DFT results

amorphous In46Sn24Zn20Ga10 oxide
functional: r2SCAN+rVV10
remark: a learned potential made the glass; this method failed its lab check; its conductivities tend to be low
thermal conductivity (Allen-Feldman, 300 K): 0.771 W m⁻¹ K⁻¹
thermal diffusivity (300 K): 0.306 mm²/s

amorphous B$_2$O$_3$–P$_2$O$_5$–SiO$_2$ (43.8 mol% B$_2$O$_3$, 21.5 mol% P$_2$O$_5$, 34.7 mol% SiO$_2$)
functional: r2SCAN+rVV10
remark: a learned potential made the glass; this method failed its lab check; its conductivities tend to be low
thermal conductivity (Allen-Feldman, 300 K): 0.724 W m⁻¹ K⁻¹
thermal diffusivity (300 K): 0.410 mm²/s